First-principles data

[r²SCAN] Rb2HgGeSe4 [I-4]: unit cell dimension a = 7.791 Å, lattice constant c = 8.578 Å, D_calc = 4.848 g/cm^3, mean NN distance = 2.698 Å, average distance from Rb to its 4 nearest neighbors = 3.520 Å
[PBEsol+D3(BJ)] tetragonal AgLi3I4 [I-42m, tetragonal]: m_h* (harmonic average over directions) = 0.887 mₑ
[HSE06] monoclinic Cs2Te5 [C2/m, monoclinic], fixed Rb2Te5 cell: theoretical band gap = 0.99 eV
[HSE06] hexagonal Mg3N2 [P63/mmc, hexagonal]: theoretical band gap = 2.54 eV; vs lab value: Mg3N2 (anti-bixbyite, Ia-3): band gap 2.8 eV